Computed values

HSE06 ΔSCF on r2SCAN+rVV10 geometries gives an O atom (bonded to H and C, and to Hf of the surface; donating an H bond to Cl) of intact adsorbed MeOH on chlorinated m-HfO2(-111) slab with Cl densities of 2.3 nm⁻² (terminal) and 6.9 nm⁻² (bridging) (coverage 0.76 per nm²) (remark: not checked against measurements) a core-level O 1s binding-energy shift (relative to O bonded to H and C in gaseous MeOH) of -0.15 eV.
LAK ΔSCF on r2SCAN geometries gives an O atom (neighbours Ga at 1.83 Å (which has 4 O), Ga at 1.95 Å (5 O), Zn at 2.14 Å (4 O), Zn at 2.37 Å (5 O); 2.97 Å from the defect) at an O vacancy (charge +2; the missing O was bonded to 2 Ga and 1 Zn; nearest metals Zn at 2.8 Å, Ga at 2.9 Å, Ga at 3.0 Å, Zn at 3.0 Å and Ga at 3.3 Å) in amorphous Ga-Zn oxide (Ga:Zn = 1:2) (remark: not checked against measurements; a learned potential made the glass; includes a lasting rearrangement of the glass; without the cell's charged background, about 0.2 eV higher per unit of positive charge) a core-level O 1s binding-energy shift (relative to its element's mean in the defect-free film) of 0.35 eV.
CCSD(T) with a fixed core hole on r2SCAN+rVV10 geometries gives an O atom (bonded to C) of gaseous isocyanic acid (HNCO) (isolated molecule) a core-level O 1s binding-energy shift (relative to O bonded to 2 H in gaseous H2O) of 0.32 eV.
r2SCAN ΔSCF on r2SCAN+rVV10 geometries predicts that an O atom (in C2F3O2; bonded to C, and to Sn of the surface) of the adsorbed product of the step OH* + CF3COOH → O2CCF3* + H2O on hydroxylated rutile SnO2(110) with surface densities of 4.7 terminal and 4.7 bridging OH per nm² (coverage 0.78 per nm²) (remark: not checked against measurements; the product may have lower forms) has a core-level O 1s binding-energy shift (relative to O bonded to C in gaseous CF3COOH) of -1.87 eV, an initial-state part of the O 1s shift (relative to O bonded to C in gaseous CF3COOH) of 0.02 eV and a final-state (screening) part of the O 1s shift (relative to O bonded to C in gaseous CF3COOH) of -1.89 eV.
HSE06 ΔSCF predicts that an O atom (bonded to 4 Al at 1.78 to 2.16 Å; 4.9 Å from the defect's centre; 3.3 Å into the amorphous Al2O3 from the interface) at interstitial H (charge +1; 1.8 Å into the amorphous Al2O3 from the interface) in a stack of amorphous ZrO2 on amorphous Al2O3 (remark: atoms' shifts narrowly missed their lab check; one small model of the interface) has a core-level O 1s binding-energy shift (relative to the same atom without the defect) of 0.17 eV.
r2SCAN ΔSCF on HSE06 geometries predicts that an O atom (bonded to 2 Si at 1.63 to 1.66 Å with an angle of 118°; 5.2 Å from the defect's centre; 1.2 Å into the amorphous SiO2 from the interface) at an O vacancy (charge 0; 2.5 Å into the monoclinic HfO2 from the interface) in a stack of layer of (001)-oriented m-HfO2 with an amorphous SiO2 underlayer (remark: atoms' shifts narrowly missed their lab check; one small model of the interface) has a core-level O 1s binding-energy shift (relative to the same atom without the defect) of -0.05 eV.
PBEsol ΔSCF on HSE06 geometries gives an O atom (bonded to 4 Al at 1.85 to 2.27 Å; 2.4 Å from the defect's centre; 2.2 Å into the amorphous Al2O3 from the interface at the C face (000-1) of 4H-SiC) at an O vacancy (charge +2; 2.1 Å into the amorphous Al2O3 from the interface at the C face (000-1) of 4H-SiC) in a stack of Al2O3/4H-SiC(0001) stack (remark: atoms' shifts narrowly missed their lab check; one small model of the interface; includes a wider rearrangement of the stack) a core-level O 1s binding-energy shift (relative to the mean line inside the amorphous Al2O3 without the defect) of 0.95 eV, an initial-state part of the O 1s shift (relative to the mean line inside the amorphous Al2O3 without the defect) of 1.53 eV and a final-state (screening) part of the O 1s shift (relative to the mean line inside the amorphous Al2O3 without the defect) of -0.58 eV.
PBEsol ΔSCF on r2SCAN+rVV10 geometries gives a surface O atom (bonded to 5 La; 3.2 Å below the adsorbate-free surface's top heavy atom) beside the adsorbed product of the step O-H* + O-Hf(C5H5)(NMe2)2* → (O)2Hf(C5H5)(NMe2)* + HNMe2 (earlier: HfCp(NMe2)3 binds at O-H and loses NMe2 as HNMe2) on hexagonal La2O3(0001) hydroxylated to 10.0 OH groups/nm² (coverage 0.83 per nm²) (remark: its lab check passed, but had no case like this; one of several forms of this termination; the surface is metastable, as it has a lower form; the substrate's O line converged slowly; the product may have lower forms; a little less sure, as it converged slowly) a core-level O 1s binding-energy shift (relative to the substrate's own line) of -0.39 eV.
PBEsol ΔSCF on HSE06 geometries predicts that an added O atom (bonded to 4 Ga at 1.98 to 2.22 Å; 1.4 Å into the GaN from the interface at the Ga face (0001) of GaN) at an N vacancy with added O (charge 0; spin moment 1 μB; 1.4 Å into the GaN from the interface at the Ga face (0001) of GaN) in a stack of SiO2 on the polar faces of GaN (remark: atoms' shifts narrowly missed their lab check; one small model of the interface; the mean of any spin-split line; includes this model's interface dipole) has a core-level O 1s binding-energy shift (relative to the mean line inside the amorphous SiO2 without the defect) of -0.23 eV.
r2SCAN ΔSCF on r2SCAN+rVV10 geometries predicts that an O atom (in C8H19O3Ti; bonded to C and Ti; one of 2 alike) of the adsorbed product of the step O-Ti(OtBu)3* + H2O → O-Ti(OH)(OtBu)2* + tBuOH (earlier: Ti(OtBu)4 binds at O-H and loses OtBu as tBuOH) on OH-terminated anatase TiO2(001) (4.7 terminal OH nm⁻²) (coverage 0.78 per nm²) (remark: not checked against measurements; the real surface's full reconstruction is left out; the product may have lower forms) has a core-level O 1s binding-energy shift (relative to O bonded to C and Ti in gaseous Ti(OtBu)4) of 0.39 eV, an initial-state part of the O 1s shift (relative to O bonded to C and Ti in gaseous Ti(OtBu)4) of 1.50 eV and a final-state (screening) part of the O 1s shift (relative to O bonded to C and Ti in gaseous Ti(OtBu)4) of -1.11 eV.
HSE06 ΔSCF on r2SCAN geometries predicts that a hydroxyl's O at two interstitial H from a split H2 (charge 0) in In-Zn-O in the amorphous phase (In:Zn at. ratio 2:1) (remark: a learned potential made the glass) has a core-level O 1s binding-energy shift (relative to its element's mean in the defect-free film, mean over 4 sites) of 1.65 eV, a core-level O 1s binding-energy shift (relative to its element's mean in the defect-free film, lowest of 4 sites) of 1.19 eV, a core-level O 1s binding-energy shift (relative to its element's mean in the defect-free film, highest of 4 sites) of 2.04 eV and a scatter (1σ) of the core-level O 1s binding-energy shift (over 4 sites) of 0.35 eV.
PBEsol ΔSCF on r2SCAN geometries gives an O atom (bonded to 2 W at 2.14 to 2.15 Å and 2 Hf at 2.26 to 2.40 Å; 3.1 Å from the defect's centre; 1.5 Å into the amorphous HfO2 from the electrode's outer plane) at N on O's site (1.3 Å outside the electrode's outer plane) in a stack of amorphous HfO2 sandwiched between W(110) electrodes with 6.2 additional O atoms/nm² (remark: atoms' shifts narrowly missed their lab check; one small model of the interface; the stack has a lower, rebuilt form; the shift's zero is unsure by a few tenths of an eV) a core-level O 1s binding-energy shift (relative to the mean line 3 to 5.5 Å from the metal in the amorphous HfO2 without the defect) of -0.18 eV, an initial-state part of the O 1s shift (relative to the mean line 3 to 5.5 Å from the metal in the amorphous HfO2 without the defect) of 0.64 eV and a final-state (screening) part of the O 1s shift (relative to the mean line 3 to 5.5 Å from the metal in the amorphous HfO2 without the defect) of -0.82 eV.